First-principles data

Sn2Ge7Si7 [Pm], Al substituting for Sn (next to 3 Ge and 1 Si), 1 in 4 by r2SCAN meta-GGA → energy of substitution -0.18 eV
tetragonal V5TiSb2 [P-4m2, no. 115], neutral H interstitial (H_i), 32-atom cell, from the pure elements by r2SCAN meta-GGA → formation energy -0.53 eV
tetragonal Pt3Hf5 [I4/mcm, no. 140] by r²SCAN+SOC → density of states within about 0.4 eV of the Fermi energy 0.935 states/eV per atom
monoclinic GaBPSb [Cm, no. 8], neutral Sb-site vacancy (V_Sb) (site 2 of 3), 24-atom cell, from the pure elements by DFT (PBEsol) → formation energy 1.57 eV
tetragonal SnGaCu2La [P4/nmm, no. 129] by PBEsol+D3(BJ) (remark: doubtful: it includes the strain energy of another functional's geometry) → enthalpy of formation -0.48 eV per atom
monoclinic Nb2CuSe6 [C2/m, no. 12] by PBEsol+DMFT → largest persistent d-electron local moment in the paramagnet 0.114 μ_B, largest instantaneous d-electron local moment 1.683 μ_B, mass enhancement m*/m 1.038
tetragonal ZrCo2Ge2 [I4/mmm, no. 139] by r²SCAN+rVV10 → density of states within about 0.2 eV of the Fermi energy 0.517 states/eV per atom
trigonal Al3GaAs2Sb2 [P3m1, no. 156], (11-20) slab, 8.3 Å film by MS1 (remark: doubtful: it includes the strain energy of another functional's geometry) → surface formation energy 0.54 J m⁻²
orthorhombic SnPbTe2 [Amm2, no. 38] by DFT-LDA → computed E_g^dir 0.633 eV
trigonal GaIn2Te3 [P-3m1, no. 164], neutral native In interstitial (In_i), 24-atom cell, from the pure elements by r2SCAN meta-GGA (remark: doubtful) → formation energy 1.33 eV
TaSn2 [P6422], (0001) surface, 7.4 Å film by r²SCAN+SOC → surface formation energy 1.30 J m⁻²
Ti2InS [R-3m], Br substituting for S, 25% Br by HSE06 hybrid DFT → density of states within about 0.4 eV of the Fermi energy 0.592 states/eV per atom
tetragonal ScY4Sb5 [I4/m, no. 87], (100) slab, 19.1 Å film by HSE06 hybrid DFT → density of states within about 0.2 eV of the Fermi energy 0.062 states/eV per atom
Ru3PtGa4 [R-3m], (10-10) surface, 3.7 Å film by DFT (PBEsol) → work function Φ 4.61 eV
rhombohedral Hg2Cd3SeTe4 [R3m, no. 160], (11-20) slab, 4.5 Å film by r²SCAN+D3(BJ)-ATM → surface formation energy 0.27 J m⁻²
Al2O3 [Pbcn], Ni substituting for Al, 1 in 16 by PBEsol+SOC → net μ_spin per cell 1 μ_B, maximum local spin moment 0.706 μ_B, largest single-atom μ_orb (magnitude) 0.076 μ_B
monoclinic Pd5Nb [C2/m, no. 12], Pt substituting for Pd (Pt_Pd) (site 2 of 3), 20% Pt by DFT (PBEsol) → density of states within about 0.4 eV of the Fermi energy 0.798 states/eV per atom
PbC4O4 [I41/amd], neutral O interstitial, 36-atom cell by HISS → computed largest energy gap near the Fermi level 3.324 eV, computed HOMO-LUMO energy gap ΔE_HL 3.324 eV, net μ_spin per cell 2 μ_B, maximum local spin moment 1.770 μ_B
SnGe4Si [P1] by r2SCAN meta-GGA → a-axis lattice constant 4.088 Å, cell parameter along the b axis 7.095 Å, cell parameter along the c axis 10.80 Å
orthorhombic TlCs2Sb [Imm2, no. 44] by DFT (PBEsol) (remark: without LO-TO splitting) → highest-frequency Γ mode without LO–TO splitting 119 1/cm
Y3PSe2, (10-10) surface slab, about 14 Å thick ({211} on the underlying cubic axes), with La for the outermost Y by HISS → computed bandgap 0.00 eV
rhombohedral RhNb7 [R-3m, no. 166], neutral Nb-site vacancy (V_Nb) (site 3 of 3), 32-atom cell by TM → density of states within about 0.4 eV of the Fermi energy 0.961 states/eV per atom
L12 Rh3Ta [Pm-3m, no. 221], W substituting for Rh (W_Rh), 1 in 24 by r2SCAN meta-GGA → a-axis lattice constant 3.873 Å, average nearest-neighbor distance at the 12-coordinate dopant site 2.747 Å, relative change in mean atomic volume 0.679 %
NiC2N2S2 [C2/m] by LDA+U → net magnetic moment μ 0.29 μB/atom
orthorhombic V2ZnMgO6 [Amm2, no. 38] by DFT (PBEsol) → average distance from Zn to its 5 nearest neighbors 2.035 Å
monoclinic PdCaAs2 [P21/m, no. 11], Ga substituting for As (Ga_As) (4-fold site), 1 in 16 by HSE06 hybrid DFT → density of states within about 0.4 eV of the Fermi energy 0.290 states/eV per atom
monoclinic AlB6N7 [C2, no. 5] by DFT-LDA → computed largest energy gap near the Fermi level 3.885 eV, computed HOMO-LUMO energy gap ΔE_HL 3.885 eV
orthorhombic Au6Ce2SrGe6 [Fmmm, no. 69] by SevenNet-l3i5 (machine-learned potential) (remark: doubtful: the cell and its end members may not have kept one structure) → mixing enthalpy with respect to I4/mmm CeAu2Ge2 and I4/mmm SrAu2Ge2 0.948 meV/atom
tetragonal Pd5YMgAsP [P4mm, no. 99] by DFT (PBEsol) → density of states within about 0.4 eV of the Fermi energy 0.299 states/eV per atom, polycrystalline shear modulus in the Voigt-Reuss-Hill approximation 45.27 GPa, Hill Young's modulus E_H 122.8 GPa, maximum phonon frequency at Γ (simulation cell) 370.4 1/cm, mixing enthalpy with respect to P4/mmm MgYPd5P2 and P4/mmm MgYPd5As2 3.169 meV/atom, Poisson's ratio from the Hill-averaged bulk and shear moduli 0.356
Fe2Co, (001) film, about 12 Å thick ({110} on the underlying cubic axes), with Mn for the outermost Fe by vdW-DF-C09 → computed bandgap 0.00 eV
VW2CN2 [P-6m2], Mo substituting for W, 1 in 8 by r2SCAN meta-GGA → a-axis lattice constant 2.853 Å, cell parameter along the c axis 8.282 Å, average nearest-neighbor distance at the 6-coordinate dopant site 2.174 Å, relative change in mean atomic volume -0.115 %
orthorhombic GaAl2InAs2P2 [Pmm2, no. 25] by r2SCAN meta-GGA → mixing enthalpy with respect to Pmm2 InGa3As2P2 and Pmm2 InAl3As2P2 0.088 meV/atom